{"compound": "Al2TaNbS8", "space_group": "C2", "system": "+3% biaxial strain in the (001) plane, other dimensions held", "method": "HSE06@PBE", "calculated E_gap [eV]": 2.7}
{"compound": "ordered ZnSe0.5Te0.5", "space_group": "Pmmm, orthorhombic", "experiment": "ZnSe0.5Te0.5 (alloy, F-43m): band gap = 2.12 eV", "method": "HSEsol", "calculated E_gap [eV]": 0.0}
{"compound": "α-CsPbBr3", "method": "GW (G₀W₀@PBE)", "calculated E_gap [eV]": 2.5}
{"compound": "ZnCl2", "system": "sheet", "method": "HSEsol", "calculated E_gap [eV]": 6.2}